Simulation summary

When a-SiO2/largely crystalline HfO2 with a layer of (Nb,Y)Ox, Nb:Y = 50:50 is calculated with DFT (r2SCAN) (remark: a learned potential made the glass), the threshold shift is -0.158 V, the added thickness is 2.933 Å and the energy per cation from its crystalline oxide is -0.154 eV.